Simulation summary

Formula	System	Functional	Remark	Change from spin-orbit coupling in the Fermi level's depth in the band (undoped host with as many holes in rigid bands) [eV]
heavily Zn-doped InAlP2 (P-4m2) with 3.12% substitution on the In sublattice (3.4×10²⁰ cm⁻³)	atomically ordered alloy, neutral dopants on a regular lattice, r2SCAN cell of the dopant-free crystal	r2SCAN	not checked against measurements	0.024